| crystal | symmetry | case | theory | remark | result |
|---|---|---|---|---|---|
| SrAuIn | Pnma | biaxially strained by +2.25% in the (001) plane | HSE06 hybrid DFT | - | theoretical band gap 0.0 eV |
| V5Ni | P63/mmc | on the lattice of Ta5Ni | BLYP | - | density of states within about 0.4 eV of the Fermi level 1.795 states/eV per atom; largest spin moment on one atom 0.000 μB |
| MnFe2Pt2Ni5 | P4/mmm | ε_[100] = -1%, uniaxial | DFT (PBEsol) | - | density of states within about 0.2 eV of the Fermi level 1.282 states/eV per atom; spin polarisation near the Fermi level -22.62 %; largest spin moment on one atom 3.064 μB; energy relative to the unstrained cell 0.986 meV/atom; uniaxial stress, positive in tension -2.592 GPa |
| Ta5AgIn4 | P4/mmm | pressure: 8 GPa | DFT (PBEsol) | - | density of states within about 0.2 eV of the Fermi level 0.544 states/eV per atom |
| Au3Ga | Immm | - | DFT (PBEsol) | - | volume 17 Å³/atom |
| TiVO4 | Pmn21 | on the lattice of VWO4 | HSE06 hybrid DFT | doubtful | theoretical band gap 1.7 eV |
| Ca3La3As2PS3 | Cm | - | ωB97X | - | theoretical band gap 5.5 eV |
| IrTi7 | P2/m | - | r2SCAN meta-GGA | - | density 6.665 g/cm³; mean distance to the nearest neighbour 2.729 Å; lattice constant a 4.653 Å; lattice constant b 3.056 Å; lattice constant c 9.291 Å; β of the conventional cell 96.05 ° |